Calculated properties

HSE06 run on Ge₄SeS₃ in P1̄, triclinic, Ba at the Ge position (Ba(Ge)), an ordered alloy, on the 2i site with 3 S neighbours at a mean 2.44 Å finished: nearest-neighbour Ba–S distance, charge state 0 = 3.00 angstrom, distance of the Ba atom from the lattice site, charge 0 = 0.50 angstrom